{"compound": "H6 K2 Mn1", "space_group": "Fm-3m, no. 225", "system": "(110) facet, t_film = 8.6 Å", "method": "HSE06 hybrid DFT", "theoretical bandgap [eV]": 4.12}
{"compound": "C2 N1 Te3 Y6", "space_group": "C2/m, no. 12", "method": "HSE06 hybrid DFT", "theoretical bandgap [eV]": 0.00}
{"compound": "Br2 Po2 Th1", "space_group": "C2/m, no. 12", "method": "r2SCAN meta-GGA", "theoretical bandgap [eV]": 0.23}
{"compound": "ZrTaO4", "space_group": "P21/c", "method": "r2SCAN meta-GGA", "theoretical bandgap [eV]": 0.00}
{"compound": "Be1 P2 Rb4", "system": "(11-20)-oriented film, ≈9-Å-thick layer, indices in the ordered crystal's lattice basis", "method": "HSE06 hybrid DFT", "theoretical bandgap [eV]": 0.78}
{"compound": "Al8 Ir2 V1", "space_group": "Immm, no. 71", "method": "PBEsol+DMFT", "theoretical bandgap [eV]": 0.00}
{"compound": "Hf1 N4 Ti1 Zr2", "space_group": "P4mm, no. 99", "system": "(110) facet, t_film = 9.0 Å", "method": "GGA-PBEsol", "theoretical bandgap [eV]": 0.00}
{"compound": "N2 Ti1 Zr1", "space_group": "I41/amd, no. 141", "system": "(001) facet, t_film = 4.4 Å", "method": "HSE06 hybrid DFT", "theoretical bandgap [eV]": 0.00}